r2SCAN+D3(BJ) gives SrInAgSe$_3$ (Cmcm) a computed band gap of 0.47 eV.

DFT (r2SCAN) predicts that SrNiF$_6$ (R-3m) (-1.5% biaxial strain in the (11-20) plane) has a static dielectric constant of 8.9.